Calculated properties

Calculations on a W dopant on a Cd site (W_Cd) in cadmoselite (CdSe) with r2SCAN+rVV10 with HSE06 band edges (remark: unreliable, as a larger cell changes the relaxation energy greatly) yield a relaxation energy for hole capture in charge state +1 of 0.27 eV.
Calculations on the complex formed by a N dopant on an O site and a Li dopant on a Zn site (N_O–Li_Zn) in InGaZnO4 (space group P2/m) (cation-ordered structure, O site coordinated by 2 Ga + 2 Zn, average distance 1.99 Å, total magnetic moment 1 μB for q = +3 and 2 μB for q = +2, metastable configuration for q = +2) with r²SCAN (remark: one charge is never the lowest (negative U); from an extrapolated curve; such barriers missed their lab check, and real ones can be far lower) yield a height of the crossing point above the initial-state minimum in the configuration coordinate diagram, electron capture at q = +3 of 0.11 eV, a Marcus barrier for electron capture in charge state +3 of 0.13 eV, a classical hole capture barrier at charge +2 from the configuration coordinate diagram of 0.00 eV and a Marcus-theory energy barrier to hole capture, initial charge +2 of 0.02 eV.
With DD-PBE0 on HSE06 geometries, we obtain for the complex formed by a P-on-In antisite defect and a P-on-In antisite defect (P_In–P_In) in InP (charge +1, spin 1/2, about C1 symmetry, nucleus: P with 3 In at 2.55 to 2.56 Å and 1 P at 2.63 Å, with the most spin) (remark: this charge is never the stable one; the isotropic part lacks core polarization) a ³¹P Fermi contact hyperfine constant of 853 MHz and a ³¹P anisotropic hyperfine coupling constant b (A∥ = a + 2b) of 84.6 MHz.
With ωB97X-D3(BJ), we obtain for the exchange reaction Sn(C2H5)(CH3)3(g) + Zn(C2H5)2(g) → Sn(C2H5)2(CH3)2(g) + Zn(C2H5)(CH3)(g) an entropy of reaction at 298 K and 1 bar of -3.9 J/(mol K) and a zero-point energy correction to the reaction enthalpy of -0.2 kJ mol⁻¹.
Calculations on H on P's site in zinc-blende GaP (space group F-43m) (neutral, H relaxed off the site, like an interstitial beside a vacancy) with PBEsol (partly with r2SCAN force constants) + T-matrix (remark: not checked against measurements) yield a lowest phonon scattering resonance frequency (sharp or broad) from phase-shift analysis of 2.0 THz.
With PBEsol on HSE06 geometries, we obtain for the complex formed by a vacant N site and a C dopant on a N site (Va_N–C_N) in hexagonal BN (at the measured lattice, charge +1, spin 1/2, about Cs symmetry, nucleus: B with 2 N at 1.43 to 1.44 Å and 1 C at 1.51 Å, 1.51 Å from the atom with the most spin) a ¹¹B isotropic HFCC of -15.1 MHz, an A_dip(¹¹B) (A∥ = A_iso + 2A_dip) of -1.50 MHz, a CQ(¹¹B) of 3.90 MHz and an atomic spin population (Voronoi partitioning) of 0.024 electrons.
Calculations on O_i near the a-HfO2/a-In3GaZn2O8 interface (1.0 Å from interface 1 inside amorphous HfO2, coordinated by 2 Hf + 1 O + 1 Zn in the +2 charge state and by 1 Hf + 1 In + 1 Zn in the -2 state) with HSE (remark: one site in one model; this method missed its lab check) yield a trap energy ET − EV for the +1/0 transition, with respect to the a-In3GaZn2O8 valence band of 1.11 eV, a thermodynamic transition level (+1/0), energy below the conduction band minimum of amorphous In3GaZn2O8 of 1.16 eV, a trap energy ET − EV for the +1/0 transition, with respect to the a-HfO2 valence band of 1.53 eV, a thermodynamic transition level (+1/0), energy below the conduction band minimum of amorphous HfO2 of 4.02 eV, a trap energy ET − EV for the 0/-2 transition, with respect to the a-In3GaZn2O8 valence band of 1.60 eV and a thermodynamic transition level (0/-2), energy below the conduction band minimum of amorphous In3GaZn2O8 of 0.67 eV.
With r2SCAN ΔSCF on HSE06 geometries, we obtain for an O atom (bonded to 3 Hf at 2.05 to 2.08 Å; 1.4 Å from the defect's centre; 2.6 Å into the amorphous HfO2 from the SiO2/HfO2 interface nearest the channel's upper face) at an O vacancy (charge 0; 1.6 Å into the amorphous HfO2 from the SiO2/HfO2 interface nearest the channel's upper face) in a stack of HfO2/SiO2 on Si(001) (remark: atoms' shifts narrowly missed their lab check; one small model of the interface; atoms move off their sites; the defect has rebonded away from its first site; includes this model's interface dipole) an O 1s XPS chemical shift from the mean line inside the amorphous SiO2 on the top face of the channel in the defect-free stack of -1.34 eV.
With r²SCAN, we obtain for an O atom (bonded to 2 In and 1 Ga; to 2 In and 2 Ga without the defect; 2.18 Å from the defect) at an O vacancy holding one H (charge -1; as H on metal; the missing O was bonded to 1 In, 1 Ga and 2 Zn; nearest metals Zn at 1.8 Å, Zn at 1.9 Å, Ga at 2.1 Å, In at 2.4 Å and In at 3.4 Å) in amorphous phase of In-Ga-Zn-O with 2:3:1 cation stoichiometry (remark: such values missed their lab check; a learned potential made the glass; metals trap two of the electrons, and in HSE06 such forms are almost never as stable as charge +1; the sign means little, as η is near 1) a ¹⁷O quadrupole coupling C_Q (eQV_zz/h) of -3.78 MHz and an electric field gradient asymmetry parameter of 0.95.
With HSE06 on r2SCAN geometries, we obtain for a Ga atom (bonded to 4 O; 2.71 Å from the defect) at interstitial H (charge -1; as H on metal; nearest metals Ga at 1.6 Å, Ga at 2.7 Å, Zn at 3.0 Å, Zn at 3.0 Å and Ga at 3.1 Å) in amorphous oxide of Ga and Zn in the atomic ratio 2:1 (remark: such values missed their lab check; a learned potential made the glass; usually not the lowest form at this charge; the sign means little, as η is near 1) a nuclear quadrupole coupling constant C_Q of ⁷¹Ga of 17.0 MHz.
With ωB97M-V//r2SCAN+rVV10, we obtain for the etch reaction GaF3(s) + iPrOH(g) → GaF2(OiPr)(g) + HF(g) of bulk solid GaF3 (space group R-3c) (remark: only r2SCAN+rVV10 has a lab check's verdict) an energy change of the overall reaction per etched atom of 2.88 eV.
Calculations on a Ga atom (bonded to 6 O at 1.87 to 2.19 Å) in amorphous oxide of Ga and Zn in the atomic ratio 5:1 (no defects, quench #8) with r²SCAN (remark: such values missed their lab check; a learned potential made the glass) yield a nuclear quadrupole coupling constant C_Q of ⁷¹Ga of -17.8 MHz and an electric field gradient asymmetry parameter of 0.79.
Calculations on the short-circuited W(110)/Pca2_1-Hf0.5Zr0.5O2(001)/W(110) heterostructure (8 cation planes thick, ordered alloy, bcc W strained to fit the film, abrupt single-domain model, polarization counted from cubic fluorite, with Ta in place of the metal of the electrode's first plane at its top interface, at the bottom electrode) with RPBE on r2SCAN+rVV10 geometries (remark: the same calculation in r2SCAN+rVV10 missed its lab check; includes any change in the interface's bonding) yield a change in the interfacial barrier EC − EF on ferroelectric switching (P away from minus toward the electrode) of -0.48 eV.
With optB88-vdW//rev-vdW-DF2, we obtain for the reaction Co(tmeda)Cl2(g) + 2 SiH(CH3)3(g) → Co(s) + tmeda(g) + 2 SiCl(CH3)3(g) + H2(g) (tmeda: tetramethylethylenediamine) (remark: this method missed its lab check, putting depositions too far uphill) an electronic energy of reaction of -1.22 eV, a free energy of reaction, ΔGr, at 200 °C and a partial pressure of 1 bar for each gas of -1.87 eV, a free energy of reaction, ΔGr, at 300 °C and a partial pressure of 1 bar for each gas of -1.98 eV and a free energy of reaction, ΔGr, at 400 °C and a partial pressure of 1 bar for each gas of -2.09 eV.
Calculations on an ordered monolayer of the phosphonic acid C18H39O3P (R-PO(OH)2 → RPO3* + H2, R = octadecyl) on bare Al(111) surface (coverage 4.84 molecules nm⁻², 1 per surface cell) with r2SCAN+rVV10 on rev-vdW-DF2 geometries (remark: this kind of calculation missed its lab check; such changes were mostly too negative; a thicker slab binds a little more weakly; the molecules pull a cation off the surface, and may etch it) yield a change in work function after coating (Δφ) of -1.88 eV.
With RPBE//rev-vdW-DF2, we obtain for the reaction CH3CH2OH* → CH2CH2OH* + H* on Ru(0001) precovered with 11.8 F per nm² (1.02 nm² cell) (remark: the barrier may be too high, as the path starts above the reactants' lowest state; any barrier to entering the layer is left out) an ETS relative to the gas-phase reactant of 1.78 eV.
Calculations on the reaction Sr-O + H2 → Sr-H + H-O of one molecule with one Sr-O bond in SrTiO3 glass (saddle-point configuration, typical Sr–O bond 2.59 Å, attacked Sr with 7 O, leaving O bonded to 1 Ti and 3 Sr, angles to the bond 89°, 97° and 110°) with r2SCAN+rVV10 (remark: a learned potential made the glass; other bonds change too; reducing the cations instead may be far more favourable; the attacked bond doesn't fully break) yield an imaginary-mode wavenumber with the rest of the host held rigid of 168 cm^-1, a r(Sr_attacked–O_leaving) of 2.74 angstrom, a distance of the molecule's attacking hydrogen atom from the attacked strontium atom of 2.67 angstrom, a distance between the attacking H of the molecule and the transferred H of 1.13 angstrom and a d(O_leaving–H_transferred) of 1.14 angstrom.
Calculations on the reaction Hf-N + H2 → Hf-H + H-N of one molecule with one Hf-N bond in amorphous Hf2Si2O5N2 (at one 2.22 Å bond picked as typical, with the attacked Hf bonded to 3 O and 4 N, and the leaving N to 4 Hf at angles of 94°, 112° and 113° to the bond) with r2SCAN+rVV10 (remark: barely checked against measurements; a learned potential made the glass; other bonds change too; probably about 0.2 eV too low, to judge by coupled cluster on molecules; the search is unsure in glasses with a metal; the attacked bond doesn't fully break) yield an activation energy Ea from the lowest-energy pre-reaction state at the bond of 1.95 eV.
With HISS, we obtain for an extra carbon atom in an interstitial position near the (001) Si/SiO2 boundary (atomistic model 2) (Δz = 1.3 Å into Si from interface 1, 3 Si bonded in the +1 state, 3 Si in the -2 state) (remark: one site in one model; its rebonding leaves an atom further out short of a bond; the same calculation in HSE06 missed its lab check) an effective electron correlation energy, U_eff, of the defect in charge state -1 of 0.00 eV.
With r2SCAN+rVV10 on rescaled rev-vdW-DF2 geometries, we obtain for a single Ir dopant replacing a host atom 1.4 Å under the Mo(100) surface (remark: the same calculation in rev-vdW-DF2 missed its lab check on pure metals) a substitutional energy of Ir at the Mo site (μ_Ir and μ_Mo from the pure solids) of 0.20 eV and a solute segregation energy (zero at the corresponding site 4.6 Å deep, negative where this site is more stable) of 0.16 eV.
With r2SCAN+rVV10, we obtain for the band of the rock of CH3 bonded to Si (mixed with the antisymmetric Si-C stretch of CH3 bonded to Si; the 2nd highest in wavenumber of 3 such; 2 modes per cell) at the reacting site before the step O-SiMe3* + Si2Cl6 → O-Si(SiCl3)Cl2* + SiMe3Cl (earlier: SiMe3(NMe2) binds at O-H and loses NMe2 as HNMe2; SiCl3 = trichlorosilyl) on SiO2(101) (α-cristobalite, 4.9 single silanols/nm²) (lateral cell size 1.6 nm²) (remark: not checked against measurements) an IR intensity per cell with the field normal to the surface of 0.1 km/mol.
With r2SCAN+rVV10, we obtain for the reaction Ag(CO)* + CO(g) → Ag(CO)2* at a top Ag atom (originally bonded to 4 Cl) on AgCl(100) (1.81 nm² cell) (remark: not checked against measurements; a state may be metastable; the whole slab distorted, so it may not be the real surface) a reaction energy of the ligand's uptake of -0.14 eV.
Calculations on the reaction Ni(iPr-dad)2* → Ni(CH3CH(CH3)NCHCHNC(CH3)CH3)(iPr-dad)* + H* on Ni/Si-terminated NiSi(111) precovered with 7.8 Ni per nm² (1.54 nm² cell, iPr-dad: 1,4-diisopropyl-1,4-diazabutadiene) with optB88-vdW//rev-vdW-DF2 (remark: the same calculation in rev-vdW-DF2 missed its lab check on clean surfaces' barriers; the barrier may be too high, as the path starts above the reactants' lowest state) yield a transition-state energy relative to the adsorbed reactant of 1.13 eV and an ETS relative to the gas-phase reactant of -1.95 eV.
With r2SCAN ΔSCF on r2SCAN+rVV10 geometries, we obtain for a surface Al atom (bonded to 5 O, and to Cl of the adsorbate; 0.3 Å below the adsorbate-free surface's top heavy atom) beside intact adsorbed SiMe3Cl on bare alpha-Al2O3 (1-102) (adsorbed at an areal density of 0.82/nm²) (remark: its lab check passed, but had no case like this; at best metastable, as a reacted form is lower) an EB(Al 2p3/2) − EB(substrate Al 2p3/2) of 0.23 eV, a ΔBE_initial(Al 2p3/2) vs. substrate peak of 0.19 eV and an Al 2p3/2 core-level shift from the substrate line (final-state part only) of 0.04 eV.